We ran DFT (LDA) on a neutral Si vacancy in Ge4Si in C2/m (30-atom cell) and found that its average outward displacement of the defect's nearest neighbors is -0.354 Å and its largest host-atom relaxation distance is 0.479 Å. We ran vdW-DF-cx on cubic LiGa3(111) in Pm-3m (t_film = 9.3 Å) (remark: doubtful) and found that its electronic DOS in a window of about ±0.2 eV centered on the Fermi energy is 0.348 states/eV per atom. We ran DFT-PBE on rhombohedral PdNi(11-20) in R-3m (t_film = 9.4 Å) and found that its net magnetization is 0.52 μB/atom. When Ag (Fm-3m) is measured, the mean surface energy is 1.12 J/m² (polycrystal). We ran PET-MAD-S 1.6 (machine-learned potential) on the (0001) surface of hcp Ag in P63/mmc (18.8 Å film) and found that its specific surface energy is 0.90 J m-2.